compound, system, method, kinetic energy of the Mg along the normal (at 6.9 fs) [eV], kinetic energy of the Mg along the normal (at 13.82 fs) [eV], kinetic energy of the Mg along the normal (at 20.59 fs) [eV], kinetic energy of the Mg along the normal (at 28.21 fs) [eV], kinetic energy of the Mg along the normal (at 36.98 fs) [eV], kinetic energy of the Mg along the normal (at 47.12 fs) [eV]
bare MgO(100) surface, "recoil ejection of Mg from the surface, kick 50° from the outward normal at a random open azimuth to the Mg atom, which has 5 Mg-O bonds to the surface and lies 0.04 Å below the highest atom, 1.41 nm² cell at 0 K, one trajectory after a recoil of 18.21 eV", r2SCAN molecular dynamics, 6.98, 7.19, 6.53, 4.94, 3.38, 2.22